r2SCAN+U gives RbKMn₂F₆ (space group No. 225) a volume of 15.0 Å³/atom.

DFT-r2SCAN predicts that cubic TlCdF₃ has a volume of 17.1 Å³/atom.